DFT results

crystal	space group	system	method	magnetic moment [μB/atom]
cubic Ni3AuC	Pm-3m	on the lattice of Ni3AuO	r2SCAN	0.2
trigonal VPtS3Se	P3m1	spins alternating (10-10) planes	HSE06+D3(BJ)	0.0
monoclinic VHf2SeS5	Cm	-	rVV10+SOC	0.1
rhombohedral Ca2Co3Cd	R-3m	spins parallel	PBEsol	0.6
orthorhombic HgVS2	Pmc21	spins ferromagnetic	v2-sregTM	0.2
tetragonal Co5Ni4	I4/mmm	+2.25% shear strain between [001] and [110]	BEEF-vdW	1.2
cubic Rb2CuTlF6	Fm-3m	-	PBEsol	0.0
SrFeCr2O8	P-3m1	-1% uniaxial strain along [11-20]	PBEsol	0.3